DFT results

DFT-PBE run on Ge1 Se1, sheet finished: orientationally averaged effective hole mass (harmonic average) = 0.211 mₑ
GLLB-SC run on Bi1 Sb1 Se1 Te2 (space group R3m) (remark: doubtful: the gap is so narrow that the bands may be inverted) finished: orientationally averaged effective hole mass (harmonic average) = 0.099 mₑ
DFT-PBE run on H4 Li1 N2 Na1 (space group Fdd2) finished: orientationally averaged effective hole mass (harmonic average) = 1.207 mₑ
WC run on Al6 As4 P1 Sb1 (space group Cm) finished: orientationally averaged effective hole mass (harmonic average) = 0.236 mₑ, enthalpy of mixing ΔH_mix from the Imm2 end members Al3As2Sb and Al3As2P = 8.900 meV per atom